Calculated properties

r2SCAN+rVV10//rev-vdW-DF2 gives the reaction Rh(EtCp)(CO)2* → Rh(CO)2* + (EtCp)* on Rh(111) precovered with 10.2 H per nm² (supercell area of 1.57 nm²) (remark: the same calculation in rev-vdW-DF2 missed its lab check on clean surfaces' barriers; DFT didn't follow the whole path; the slab's lower magnetic state isn't used) an activation energy (E_a) relative to the adsorbed reactant state of 0.79 eV, a TS energy vs. gas-phase reactant of -2.84 eV and a transition-state destabilisation relative to the clean surface, both energies referenced to the gas (positive = less stable) of 0.83 eV.

HISS gives a Ru interstitial in 4H-SiC (P63mc) (total spin moment of 0 μB in the 0 charge state and 1 μB in the -1 charge state) (remark: one charge is never the lowest (negative U); such values missed their lab check) a vertical photoluminescence energy for electron capture at charge 0 of 0.28 eV, a vertical optical ionization energy, electron to the conduction band, initial charge state -1 of 1.77 eV, a vertical emission energy for radiative hole capture at charge state -1 of 1.91 eV and a vertical excitation energy from the VBM to the defect level, initial charge state 0 of 3.40 eV.

r²SCAN predicts that a N atom occupying an O lattice site in anatase (TiO2) (total magnetic moment 1 μB for q = +2 and 0 μB for q = +1, metastable configuration at q = +1) (remark: one charge is never the lowest (negative U); it has rearranged away from the named sites; a lower electronic state was found; one vibration describes it poorly; such barriers missed their lab check, and real ones can be far lower) has a ΔE_b for electron capture, q = +2 (classical, from potential energy curves along the configuration coordinate) of 0.13 eV and an electron capture barrier from Marcus theory (initial charge state +2) of 0.09 eV.

r2SCAN+rVV10 predicts that (111)-oriented polar orthorhombic Hf0.5Zr0.5O2 (space group Pca2_1) between short-circuited (0001)-oriented ruthenium electrodes (6 cation planes thick, ordered alloy, hcp Ru strained to fit the film, abrupt single-domain model, polarization counted from cubic fluorite, with V in place of all the outermost cations and 1/2 O added for each outermost cation at its top interface, polarized away from the top interface) (remark: not checked against measurements; sensitive to spin) has a ΔΦ_Bn (top interface, vs. stoichiometric interface) of 0.23 eV.

RPBE ΔSCF on r2SCAN+rVV10 geometries gives an F atom (bonded to Ti, and to Ti of the surface; one of 2 alike) of intact adsorbed TiF4 on clean (001) face of TiSi2 in the C54 structure (surface coverage 0.64 nm⁻²) (remark: its lab check passed, but had no case like this; the thin slab distorts; the surface is metastable, as it has a lower form) a F 1s core-level binding energy relative to E_F (calibrated against one experimental peak) of 684.69 eV.

PBEsol on HSE06 geometries gives a pair made of interstitial O and a Cl atom occupying an O lattice site in α-Al2O3 (R-3c) (charge 0, spin 1/2, about C1 symmetry, nucleus: Al with 7 O at 1.86 to 2.17 Å, 1.86 Å from the atom with the most spin) (remark: this charge is never the stable one; the isotropic part lacks core polarization) an a_iso(²⁷Al) of -23.2 MHz and a ²⁷Al anisotropic hyperfine constant b (A∥ = a + 2b) of 0.77 MHz.

r²SCAN gives an In atom (bonded to 4 O; to 6 O without the defect; 2.28 Å from the defect) at an O vacancy holding one H (charge +1; as H on metal; the missing O was bonded to 2 In, 1 Ga and 1 Zn; nearest metals Ga at 1.7 Å, In at 2.2 Å, In at 2.3 Å, Zn at 2.7 Å and Ga at 3.2 Å) in amorphous mixed oxide of indium, gallium and zinc in the atomic proportions 3:1:1 (remark: such values missed their lab check, which had only other elements; a learned potential made the glass; includes a lasting rearrangement of the glass; the sign means little, as η is near 1) a quadrupole coupling constant C_Q of ¹¹⁵In of 281 MHz and an EFG tensor asymmetry of 0.90.

PBEsol ΔSCF on r2SCAN+rVV10 geometries gives an I atom (bonded to Hf, and to Ni of the surface; one of 2 alike) of intact adsorbed HfI4 on bare NiSi(010), in the setting Pnma, whose b is the shortest axis (coverage 0.89 per nm²) (remark: its lab check passed, but had no case like this; the thin slab distorts; the surface is metastable, as it has a lower form; partly dissociated, with a bond stretched by over 18%; at best metastable, as a reacted form is lower) an I 3d5/2 core-level binding energy relative to E_F (calibrated against one experimental peak) of 619.39 eV.

HSE06 on r2SCAN+rVV10 geometries gives the tetragonal polymorph of ZrO2 (P42/nmc) with 6.25% of its cation sites taken by Ca and 6.25% by Mo (unstressed, disorder represented by a single Zr28Ca2Mo2O64 quasirandom cell) (remark: not checked against measurements) an offset of the highest occupied level from that of the polar Pca2_1 phase, aligned at the anions of -0.09 eV and an anion-aligned conduction band edge, with the polar Pca21 phase's conduction band edge as zero of 0.21 eV.

ωB97X-D3(BJ) predicts that the transition state of the gas-phase ligand exchange Mo(CH2CHCH2)Cp(CO)2 + SiH2Cl2 → MoHCp(CO)2 + SiHCl2CH2CHCH2 (singlet path) has an imaginary frequency magnitude of 286 cm⁻¹, a molybdenum–silicon interatomic distance for the additional bond joining the reactants of 2.88 angstrom, a Mayer bond order of the additional Mo–Si bond between the two reactants of 0.35, a carbon–silicon interatomic distance for the additional bond joining the reactants of 2.68 angstrom, a Mayer bond order of the additional C–Si bond between the two reactants of 0.15 and a total Hirshfeld charge of the reactant 1 fragment of 0.26 e.

PBEsol on HSE06 geometries gives a pair made of a B atom occupying a Mg lattice site and a B atom occupying a Mg lattice site in rocksalt MgO (charge -1, spin 1/2, about C2v symmetry, nucleus: Mg with 6 O at 1.91 to 2.14 Å, 4.4 Å from the atom with the most spin, mean of 2 alike) (remark: the isotropic part lacks core polarization) an A_iso(²⁵Mg) of -6.68 MHz and an axial component b of the ²⁵Mg hyperfine tensor (A_∥ = A_iso + 2b) of -0.43 MHz.

binary-encounter-Bethe (BEB) theory on G0W0 levels//ωB97X-D3(BJ) predicts that gaseous C5F12 (name: perfluoropentane) (remark: not checked against measurements) has a total electron impact ionisation cross-section at 200 eV of 19.1 Å², a total electron impact ionisation cross-section at 500 eV of 12.9 Å² and a total electron impact ionisation cross-section at 1000 eV of 8.29 Å².

LC-ωPBE-D3(BJ)/SMD//B3LYP-D4 predicts that the aqueous cleavage of the Ge-H bond of Ge(GeH3)3-H (a cluster model of germanium) by F⁻ with NH4⁺ (3 additional explicit water molecules, 1 M preassociated etchant, direct pathway without adduct formation) (remark: this method missed its lab check; the change with temperature is unreliable; ωB97M-V's barriers for Ge and SiGe are far above those from measured etch rates) has a log₁₀(k_TST/s⁻¹) per bond (80 °C, [preassociated etchant] = 1 M) of -11.7.

r²SCAN predicts that rock salt Al0.75Sc0.25N with Zn on 2.08% of the cation sites and Zr on 2.08% of the cation sites (stress-free, one quasi-random Al34Sc12ZrZnN48 cell) (remark: not checked against measurements) has an a-axis lattice constant of 4.197 angstrom.

r²SCAN gives an O atom (bonded to 3 Ga at 1.84 to 1.90 Å) in amorphous oxide of Ga and Zn in the atomic ratio 5:1 (non-defective cell, melt-quench realization 5) (remark: such values missed their lab check; a learned potential made the glass) a C_Q(¹⁷O) of 5.83 MHz and an EFG tensor asymmetry of 0.40.

RPBE//rev-vdW-DF2 gives CH3CCH* dissociation to CH3CC* and H* on the Al/Ni-terminated NiAl(110) surface at a preadsorbed Al(CH3) coverage of 5.3 nm⁻² (supercell area of 0.94 nm²) (remark: not checked against measurements) a reaction energy E_rxn, non-interacting separate adsorbates of 0.33 eV.